Simulation summary

Bi3MnSe6 (R3) by r2SCAN+rVV10 -> shear modulus 11.1 GPa, modulus of elasticity 31.1 GPa, Poisson's ratio 0.40, density 6.87 g/cm3, bulk modulus under hydrostatic loading 53.9 GPa, universal anisotropy index (5G_V/G_R + K_V/K_R − 6) 0.76
Y4IrAl12 (Im-3m) by r²SCAN -> shear modulus 71.4 GPa, modulus of elasticity 170 GPa, Poisson's ratio 0.19, density 4.54 g/cm3, bulk modulus under hydrostatic loading 92.2 GPa, universal anisotropy index (5G_V/G_R + K_V/K_R − 6) 0.01